According to PET-OMat-S (machine-learned potential), the neutral silicon vacancy (VSi) (next to 3 Ge and 1 Si) in trigonal Si4Ge3Sn (P3m1, No. 156) (32-atom cell, from the pure elements) has a ΔE_f of 2.53 eV.
At the PBE level, neutral carbon in an interstitial position (C_{i}) in cubic PtBaP (P2_13, No. 198) (24-atom cell, from the pure elements) shows a ΔE_f of 2.55 eV.
At the SevenNet-l3i5 (machine-learned potential) level, the neutral tantalum vacancy (VTa) (site 2 of 2) in monoclinic Ta2YLuO8 (P2, No. 3) (24-atom cell, from the pure elements) shows a ΔE_f of 15.07 eV.
At the PBEsol level, the neutral aluminum vacancy (VAl) (site 1 of 5) in trigonal Al10WTa (P312, No. 149) (36-atom cell, from the pure elements) (remark: doubtful: it includes the strain energy of another functional's geometry) shows a ΔE_f of 2.33 eV.
At the PET-MAD-S 1.6 (machine-learned potential) level, the neutral titanium vacancy (VTi) (site 1 of 2) in rhombohedral Ti3Zr2N5 (R-3m, No. 166) (40-atom cell, from the pure elements) shows a ΔE_f of 3.54 eV.
According to r2SCAN+rVV10, the neutral oxygen vacancy (VO) (site 8 of 8) in monoclinic Ti3ZrO8 (Pm, No. 6) (24-atom cell, from the pure elements) (remark: doubtful: it includes the strain energy of another functional's geometry) has a ΔE_f of 5.62 eV.
At the PBE level, a neutral Sn vacancy in Zr5CuSn3 (P63/mcm) (36-atom cell, from the pure elements) shows a ΔE_f of 3.81 eV.
According to r²SCAN, a neutral Si-on-Ge antisite (6-fold site) in GeSi2N4 (R3m) (28-atom cell, from the pure elements) (remark: doubtful: it includes the strain energy of another functional's geometry) has a ΔE_f of -2.54 eV.